crystal; space group; case; method; result
Na2CeS3; #12; calculated at 300 K; DFT-r2SCAN; "κ_lat 1.8 W/(m K); lattice thermal conductivity κ_pure of isotopically pure material 1.8 W/(m K); κ_L at 100 nm grain size 1.4 W/(m K); lattice thermal diffusivity 1.1 mm²/s; isochoric heat capacity per unit volume 1.66 MJ/(m³ K); heat-capacity-weighted anharmonic phonon linewidth as a percentage of frequency 3.1"
Sn7GeO16; #71; Sn 3d5/2 core-level photoemission; DFT-HSE06; binding energy with respect to the top of the valence band 481.17 eV
HgCdTe2; #115; Te 3d5/2 core-level photoemission; DFT-HSE06; binding energy with respect to the top of the valence band 569.00 eV
Ba2OsH6; #225; hole carriers; HSE06+SOC; "Seebeck coefficient at 600 K and a carrier concentration of 1e+18 cm⁻³ 740 uV/K; Seebeck coefficient at 600 K and a carrier concentration of 1e+19 cm⁻³ 541 uV/K; Seebeck coefficient at 600 K and a carrier concentration of 1e+20 cm⁻³ 344 uV/K; Seebeck coefficient at 600 K and a carrier concentration of 1e+21 cm⁻³ 152 uV/K"
AlSiSe; R-3m; electrons; r2SCAN+SOC; "Seebeck coefficient at 600 K and a carrier concentration of 1e+18 cm⁻³ -630 uV/K; Seebeck coefficient at 600 K and a carrier concentration of 1e+19 cm⁻³ -432 uV/K; Seebeck coefficient at 600 K and a carrier concentration of 1e+20 cm⁻³ -238 uV/K; Seebeck coefficient at 600 K and a carrier concentration of 1e+21 cm⁻³ -77 uV/K"
MgCd3Se4; #215; -; r2SCAN+rVV10; "1D u_rms(Mg) at 0 K 0.062 Å; 1D u_rms(Cd) at 0 K 0.048 Å; 1D u_rms(Se) at 0 K 0.046 Å"
CaPdF4; #140; mobile electrons; HSE06+SOC; "Seebeck coefficient at 300 K and a carrier concentration of 1e+18 cm⁻³ -662 uV/K; Seebeck coefficient at 300 K and a carrier concentration of 1e+19 cm⁻³ -464 uV/K; Seebeck coefficient at 300 K and a carrier concentration of 1e+20 cm⁻³ -270 uV/K; Seebeck coefficient at 300 K and a carrier concentration of 1e+21 cm⁻³ -107 uV/K"
CsTlY2S4; #187; -; r2SCAN+rVV10; "maximum phonon frequency 316 cm^-1; highest long-wavelength LO phonon frequency ω_LO 316 cm^-1; mean phonon frequency 159 cm^-1; T_D derived from the average phonon frequency 304 K; widest phononic band gap 17 cm^-1; vibrational zero-point energy 29.5 meV/atom"